Calculated properties

* V_O in a-InGaZnO$_{4}$ (cooling rate 270 K/ps), O environment 2In + 1Ga, 3-site mean: DFT-HSE06 (remark: a learned potential made the glass; not checked against measurements) minimum single-hop barrier for vacancy migration, q = +2 0.82 eV